Calculated properties

We ran PET-OMat-S (machine-learned potential) on the (001) surface plane of WAl12 (Im-3, cubic) (film thickness 7.5 Å) and found that its surface energy γ is 1.17 J/m2.
We ran MACE-MPA-0 (machine-learned potential) on the (10-10) surface plane of stage-1 LiC6 (film thickness 14.9 Å) and found that its surface energy γ is 3.65 J/m2.
We ran DFT-PBE on the (110) surface plane of Hf6C5 (C2/m, monoclinic) (film thickness 14.1 Å) and found that its surface energy γ is 2.70 J/m2.
We ran DFT (LDA) on the (0001) surface plane of beta-Si3N4 (film thickness 7.3 Å) (remark: doubtful: it includes the strain energy of another functional's geometry) and found that its surface energy γ is 3.11 J/m2. In experiments on Si3N4 (phase not stated), the mean surface energy is 1.8 J/m² (clean powder surface).
We ran revPBE+D3(BJ) on the (11-20) surface plane of ordered ZnS0.5Se0.5 (R3m, rhombohedral) (film thickness 7.9 Å) (remark: doubtful: it includes the strain energy of another functional's geometry) and found that its surface energy γ is 0.66 J/m2.
We ran r2SCAN+rVV10 on the (001) surface plane of B20 NiSi (P2_13, cubic) (film thickness 8.9 Å) (remark: doubtful: it includes the strain energy of another functional's geometry) and found that its surface energy γ is 1.20 J/m2.
When the (110) surface plane of chalcopyrite CuBS2 (film thickness 3.5 Å) is calculated with DFT-PBE (remark: doubtful: it includes the strain energy of another functional's geometry), the surface energy γ is 0.10 J/m2.
We ran SevenNet-l3i5 (machine-learned potential) on the (001) surface plane of rutile-type SiO2 (film thickness 6.7 Å) and found that its surface energy γ is 2.56 J/m2. In experiments on SiO2 (phase not stated), the mean surface energy is 0.307 J/m² (silica).
We ran DFT-PBEsol on the (001) surface of rock-salt HfC (Fm-3m) (11.5 Å film) and found that its surface energy γ is 1.97 J/m2. Experiment gives HfC (phase not stated) a mean surface energy of 2.13 J/m² (1723 K, multiphase equilibrium).
We ran DFT-PBE on the (110) surface plane of ZrGeTe4 (Cmc2_1, orthorhombic) (film thickness 3.9 Å) and found that its surface energy γ is 0.31 J/m2.
We ran DFT (LDA) on the (11-20) surface of CoCu (P-6m2) (4.9 Å film) and found that its surface energy γ is 2.93 J/m2.
We ran DFT-r2SCAN on the (001) surface plane of cassiterite (SnO2) (film thickness 4.8 Å) and found that its surface energy γ is 2.33 J/m2.
We ran DFT (LDA) on the (0001) surface plane of hcp In (film thickness 7.9 Å) (remark: doubtful: it includes the strain energy of another functional's geometry) and found that its surface energy γ is 0.48 J/m2. When In (I4/mmm) is measured, the mean surface energy is 0.63 J/m² (generally measured just below the melting point).
When the (110) surface plane of NaTl (Pm-3m, cubic) (film thickness 8.1 Å) is calculated with DFT-PBE, the surface energy γ is 0.34 J/m2.
When the (010) surface plane of α-SnS (Pnma, orthorhombic) (film thickness 6.0 Å) is calculated with DFT-r2SCAN (remark: doubtful: it includes the strain energy of another functional's geometry), the surface energy γ is 0.47 J/m2.
We ran SevenNet-0 (machine-learned potential) on the (001) surface plane of MgHf2O5 (Cmcm, orthorhombic) (film thickness 10.5 Å) and found that its surface energy γ is 1.54 J/m2.
We ran PET-OMat-S (machine-learned potential) on the (11-20) surface plane of CaZn2Sb2 (P-3m1, trigonal) (film thickness 6.6 Å) and found that its surface energy γ is 0.43 J/m2.
When the (100) surface plane of marcasite-type RuP2 (film thickness 10.2 Å) is calculated with DFT-PBE (remark: doubtful: it includes the strain energy of another functional's geometry), the surface energy γ is 2.41 J/m2.
When the (100) surface of Ca3Hg2 (P4/mbm) (12.6 Å film) is calculated with DFT-PBE (remark: doubtful: it includes the strain energy of another functional's geometry), the surface energy γ is 0.72 J/m2.
When the (11-20) surface plane of MnCo (P-6m2, hexagonal) (film thickness 4.9 Å) is calculated with DFT-PBEsol (remark: doubtful), the surface energy γ is 3.32 J/m2.
We ran DFT-PBEsol on the (10-10) surface plane of Pt2Al3 (P-3m1, trigonal) (film thickness 10.9 Å) and found that its surface energy γ is 2.10 J/m2.
When the (001) surface plane of rocksalt SnTe (film thickness 6.3 Å) is calculated with DFT (LDA) (remark: doubtful: it includes the strain energy of another functional's geometry), the surface energy γ is 0.24 J/m2.
When the (100) surface of Ga3AsSb2 (I-4m2) (4.2 Å film) is calculated with rSCAN (remark: doubtful: it includes the strain energy of another functional's geometry), the surface energy γ is 0.47 J/m2.
We ran EAM (force field) on the (111) surface plane of CuAl3 (Pm-3m, cubic) (film thickness 6.7 Å) and found that its surface energy γ is 1.09 J/m2.